Simulation summary

compound, symmetry, case, theory, result
PbCO2Cl, C2/m, "(110) surface, 8.3 Å film", HSE12s, calculated direct band gap 4.818 eV
ZnTa8, -, "slab cut parallel to the (110) plane, ~14 Å thick, outermost Ta replaced by Nb", LDA, density of states within about 0.2 eV of the Fermi energy 0.944 states/eV per atom